Q: What does HSE06 on r2SCAN geometries give for an O atom (bonded to 1 In, 1 Ga and 1 Zn; 2.80 Å from the defect) at interstitial H (charge -1; as H on metal; nearest metals In at 1.9 Å, In at 2.0 Å, Zn at 2.2 Å, Ga at 3.2 Å and Zn at 3.3 Å) in low-density non-crystalline InGaZnO4 (mass density 5.53 g/cm³) (remark: such values missed their lab check; a learned potential made the glass; usually not the lowest form at this charge)?
A: The C_Q(¹⁷O) is 4.41 MHz.